GGA-PBEsol run on B19 TiAu (space group Pmma), (1 1 0) slab, t_film = 4.9 Å finished: avg. NN distance rNN = 2.613 angstrom, slab thickness between the outermost nuclei = 3.261 angstrom, closest atom–atom distance = 2.583 angstrom
GGA-PBE run on MgSiO3 (space group C2/m), (1 0 0) slab, t_film = 6.3 Å finished: avg. NN distance rNN = 1.725 angstrom, slab thickness between the outermost nuclei = 5.852 angstrom, closest atom–atom distance = 1.634 angstrom
GGA-PBEsol run on FeCoPt2 (space group Pmmm), (1 1 0) slab, t_film = 8.7 Å finished: avg. NN distance rNN = 2.564 angstrom, slab thickness between the outermost nuclei = 6.462 angstrom, closest atom–atom distance = 2.506 angstrom
GGA-PBE run on MnFeNi2 (space group Pmmm), (110) surface, 4.2 Å film finished: avg. NN distance rNN = 2.386 angstrom, slab thickness between the outermost nuclei = 2.472 angstrom, closest atom–atom distance = 2.349 angstrom